First-principles data

## O-vacancy defect near the Hf₀.₅Zr₀.₅O₂(100) (orthorhombic)/Al₂O₃ (amorphous) interface, 2.8 Å from interface 2 on the o-Hf₀.₅Zr₀.₅O₂ side, site with 2 Hf and 2 Zr neighbours
HISS results
remark: one site in one model; the same calculation in HSE06 missed its lab check
Et − EV (+2/+1, o-Hf₀.₅Zr₀.₅O₂): 4.44 eV
Et − EV (+1/0, o-Hf₀.₅Zr₀.₅O₂): 4.58 eV
Et − EV (0/-1, o-Hf₀.₅Zr₀.₅O₂): 5.92 eV
Et − EV (-1/-2, o-Hf₀.₅Zr₀.₅O₂): 6.25 eV

## oxygen interstitial near the interface between orthorhombic Hf₀.₅Zr₀.₅O₂(100) and amorphous SiO₂, 0.4 Å into the orthorhombic Hf0.5Zr0.5O2 from interface 1, bonded to 1 Hf + 2 O at charge +2, bonded to 1 Hf + 1 Si + 1 Zr at charge -2
HISS results
remark: one site in one model; the defect moves or rebonds away from this site; the same calculation in HSE06 missed its lab check
Et − EV (0/-2, o-Hf₀.₅Zr₀.₅O₂): 2.66 eV